Computed values

Hf₂TiW₃C₂ (P3m1) by r2SCAN => density of states within about 0.2 eV of the Fermi level 0.860 states/eV per atom
MgCd₂ZnTe₄ (R3m), -2.25% biaxial (0001) strain at constant perpendicular cell length by HSE06 => theoretical smallest direct gap 1.837 eV
W₄S₇Te (P3m1) by GFN1-xTB (tight binding) => bulk modulus 69 GPa
ScMnSi (P4/nmm) by LDA => formation energy -0.6 eV/atom
Hf₃InO (Cmcm), at the lattice parameters of Ti₃InO by r2SCAN => mean distance to the nearest neighbour 2.276 Å, mean distance from the Hf site to its 2 nearest neighbours 2.159 Å
Hg3ZnTe4 (Pmm2) by r2SCAN => volume 34 Å³/atom
BaGaCuS₃ (Cmcm) by HSE06 => theoretical smallest direct gap 0.762 eV
Ba₄AgGaO₆ (Cmcm), at 20 GPa by B3LYP => theoretical band gap 3.6 eV
AgCu₂Cl₄ (P-42m), at 4 GPa by r2SCAN => lattice constant a 5.112 Å, lattice constant c 5.543 Å, density 4.319 g/cm³, mean distance to the nearest neighbour 2.283 Å, shortest distance from Cl to its first shell of neighbours 2.251 Å, longest distance from Cl to its first shell of neighbours 2.472 Å
La2Cd2Ge (Cmcm) by MACE-MPA-0 (machine-learned potential) => shear modulus (Hill average) 20.63 GPa, Young's modulus (Hill average) 54.13 GPa, Poisson's ratio (Hill average) 0.312, longitudinal speed of sound in a polycrystal 3.355 km/s, transverse speed of sound in a polycrystal 1.755 km/s, elastic Debye temperature 191.3 K
PbO2 (I41/amd) by HSE06 => theoretical band gap 0.6 eV; vs observed: PbO2 (β, P42/mnm): optical gap = 1.7 eV
La2Pd2Ag (Cmmm), -1% biaxial strain in the (001) plane by r2SCAN => lattice constant a 4.165 Å, lattice constant b 14.82 Å, lattice constant c 3.935 Å, density 8.182 g/cm³, mean distance to the nearest neighbour 2.863 Å, shortest distance from La to its first shell of neighbours 2.988 Å
CoNi₄ (I4/m) by r2SCAN => theoretical band gap 0.0 eV
Mo₂Pt₂Se₅Te₃ (Pm) by r2SCAN+rVV10 => density of states within about 0.4 eV of the Fermi level 0.588 states/eV per atom
BaIn2SnO6 (R-3), on the lattice of SrIn2SnO6 by PBEsol => bulk modulus 123 GPa
Sc4CoCu3 (P4/mmm), -3.6% biaxial strain in the (001) plane by HSE06 => theoretical band gap 0.0 eV
Rh3Zn2As (P-3m1) by PBEsol => volume 14 Å³/atom
Ga₃B₄As₄Sb₃ (R3m) by MACE-MPA-0 (machine-learned potential) (remark: without LO-TO splitting) => highest zone-center phonon frequency 497 cm-1
ZrCu4Ga (F-43m) by PBEsol => volume 14 Å³/atom
CdCu (P4/mmm) by GW (G0W0@PBE) => density of states within about 0.2 eV of the Fermi level 0.248 states/eV per atom, mean Fermi velocity 14.16 10⁵ m/s
MnTiVSe4 (Cm), spins up-up-down-down by PBEsol => mean distance to the nearest neighbour 2.492 Å
La₄GeTeSe₂ (I4/mmm), at the lattice parameters of La₄SnTeSe₂ by OFR2 => density of states within about 0.2 eV of the Fermi level 0.442 states/eV per atom
RbScGaF₇ (Imma) by evGW0@r2SCAN => median energy of the optical transitions 18.83 eV
Li₄UO₅ (I4/m), +0.75% isotropic strain within the (001) plane by MACE-MPA-0 (machine-learned potential) => lowest optical phonon at the zone centre (negative if imaginary) 144.2 cm⁻¹
CoAgAl₂ (Fm-3m), at 7.5 GPa by PBEsol => volume 13 Å³/atom
MgCdSeTe (R3m), -2% biaxial strain in the (10-10) plane by GW (G0W0@r2SCAN) => theoretical smallest direct gap 2.155 eV
TiCoNiCu (Pmmm) by PBEsol+SOC => density of states within about 0.2 eV of the Fermi level 0.252 states/eV per atom
Ni₂Ge (dinickel germanide) (P-62m) by r2SCAN-L => density of states within about 0.2 eV of the Fermi level 0.333 states/eV per atom
La₂CoNiCu₂Si₄ (P4mm) by PBEsol => reflectance at 589 nm 47.70 %, refractive index at 589 nm 2.512, extinction coefficient at 589 nm 2.623, refractive index at 193 nm 1.820, extinction coefficient at 193 nm 2.265
Hf₂RhCu₃Al₂ (P3m1) by PBEsol => formation energy -0.5 eV/atom
CoCu3C6N6 (P-31m) by r2SCAN => formation energy 0.2 eV/atom
Ga₃Al₃P₄Sb₂ (P3m1) by HSE06 => bulk modulus 73 GPa